DFT results

C DB with three Si nearest neighbours near the interface of SiO2/4H-SiC, polar faces, 0.8 Å into the 4H-SiC from interface 2, the C face, (000-1), of 4H-SiC against SiO2, total charge 0, reaction: C• + NH3 → C-NH2 + H | LC-ωPBE (remark: one path at one site in one model; not checked against measurements) | E_IS relative to neutral DB + NH3(g): 1.11 eV | ΔE_TS vs. DB⁰ + NH3(g): 3.13 eV | final-state energy on the reaction path, measured from the unreacted neutral dangling bond and isolated NH3: 2.05 eV